| Formula | Symmetry | Method | Remark | Formation energy [eV per atom] |
|---|---|---|---|---|
| Ge2SSe | I41/amd | DFT (r2SCAN) | - | -0.1 |
| V2NbZrN4 | Pmm2 | TM | doubtful: it includes the strain energy of another functional's geometry | -1.3 |
| ScMnPb | P63/mmc | DFT (r2SCAN) | - | -0.3 |
| Hg7S2Se3Te2 | R3m | PET-OMAD-S (machine-learned potential) | - | -0.2 |
| LaSc | P-3m1 | DFT (PBEsol) | - | 0.1 |
| Nb2TiCN2 | P3m1 | r2SCAN+rVV10 | - | -1.1 |
| VWC2 | Amm2 | SCAN | doubtful: it includes the strain energy of another functional's geometry | -0.1 |
| Sc2GeSi2 | P4/mbm | DFT (r2SCAN) | - | -0.6 |